Crystal & Case & Functional & Remark & Result \\
\hline
parallel bilayer of GaSe-type AlS on H-MoTe2 midway between AbA BccB and AbA CaaC stacking & sites lettered from the bottom, anions in capitals, strained to a common lattice & optB86b-vdW & not checked against measurements; sensitive to the choice of valence shells & energy relative to AbA BccB stacking 18.13 meV per unit cell; vertical separation between the closest atomic planes of neighboring layers 3.472 angstrom \\
a parallel bilayer of GaS on H-MoTe2 in AbA AbbA stacking & sites lettered from the bottom, anions in capitals, strained to a common lattice & LDA & not checked against measurements & energy relative to AbA BccB stacking 70.47 meV per unit cell; vertical separation between the closest atomic planes of neighboring layers 3.941 angstrom; electrostatic potential jump from the vacuum below to the vacuum above -1.1 mV \\
bilayer of GaSe-type Ga2SSe (Se-Ga-Ga-S from the bottom) on H-MoTe2 midway between AbA BccB and AbA CaaC stacking & sites lettered from the bottom, anions in capitals, strained to a common lattice & LDA & not checked against measurements & energy relative to AbA BccB stacking 22.59 meV per unit cell; vertical separation between the closest atomic planes of neighboring layers 3.384 angstrom; electrostatic potential jump from the vacuum below to the vacuum above -178.1 mV \\